Calculated properties

AlAs:Se (F-43m, [Se] = 1.4×10²¹ cm⁻³, 6.25% of the As sublattice), periodic dopants in the neutral charge state, lattice vectors of the r2SCAN-relaxed undoped host, spin-orbit effects omitted | LAK on r2SCAN geometries (remark: not checked against measurements) | E$_F$ − E$_C$ (rigid-band approximation, undoped host at the same electron concentration): 0.445 eV | density of states at the Fermi energy for a rigid-band model of the pristine host with equal electron density: 5.6e+21 per eV per cm³
In2O3 (Ia-3) with Pb on 1.56% of the In sites (4.8×10²⁰ cm⁻³), periodic array of neutral dopants, site beside 6 O, at the undoped r2SCAN lattice, site symmetry 2, no spin-orbit coupling | LAK on r2SCAN geometries (remark: not checked against measurements; another form is close in energy, and other methods may prefer it) | E$_F$ − E$_C$ (rigid-band approximation, undoped host at the same electron concentration): 0.813 eV | density of states at the Fermi energy for a rigid-band model of the pristine host with equal electron density: 1.1e+21 per eV per cm³